First-principles data

According to DFT-PBEsol, Ir6ThLaB4 [P6/mmm, No. 191] (remark: doubtful) has an E_mix (ref. ThIr3B2 and LaIr3B2, both P6/mmm) of -2.621 meV/atom.